Simulation summary

clean wurtzite ZnO(10$\bar{1}$0) surface, reaction ZnEt2 → ZnEt* + Et* (dissociative adsorption), in-plane supercell area 1.34 nm² | rev-vdW-DF2//r²SCAN+rVV10 (remark: not checked against measurements) | adsorption energy before reaction (negative if bound) -1.35 eV | reaction energy (from the separated reactants to the product) -1.39 eV | reaction energy (from the separated reactants to the product, at the best site found) -1.48 eV
interstitial H near the interface of Si3N4 on GaN(1-100), 0.0 Å into the GaN from interface 2, bonded to 1 N at charge +1, bonded to 1 Si at charge -1 | TASK (remark: one site in one model; one charge is only metastable; the defect moves or rebonds away from this site; the H stays a proton, with its electrons on the stack's own atoms; its depth differs with its charge; the same calculation in HSE06 missed its lab check) | transition level above valence band of GaN (+1/0) 3.87 eV
gaseous ScCl2(OSiMe3), name: dichloro(trimethylsiloxo)scandium | ωB97M-V//ωB97X-D3(BJ) | change in the cation's energy on relaxing from the neutral's geometry -0.99 eV | change in the anion's energy on relaxing from the neutral's geometry -0.34 eV
4H-silicon carbide, Mg–Mg complex ($\mathrm{Mg_{Si}}$–$\mathrm{Mg_{Si}}$), 4H polytype, charge +1, spin 5/2, on the hexagonal site of Si and the quasi-cubic site of Si, about Cs symmetry, nucleus: Si with 4 C at 1.84 to 1.88 Å, 3.89 Å from the atom with the most spin, mean of 2 alike | DFT-HSE06 (remark: the isotropic part lacks core polarization) | isotropic ²⁹Si hyperfine coupling a 10.7 MHz | axial ²⁹Si hyperfine coupling b (A∥ = a + 2b) -0.20 MHz